First-principles data

[r2SCAN + spin-orbit coupling] C₆H₁₀GdN₃O₁₁P₂ in C2/c: orbital magnetic moment of gadolinium with spins along the b axis = 0.015 Bohr magnetons, orbital magnetic moment of gadolinium with spins along [2 0 −3] = 0.015 Bohr magnetons
[AFQMC, under hydrostatic pressure] α-germanium monotelluride, geometry optimized at the r²SCAN+rVV10 level (remark: in a supercell of 8 atoms, carried to the infinite crystal by the RPA): B_0 = 35 GPa; vs experiment: bulk modulus 49.9 GPa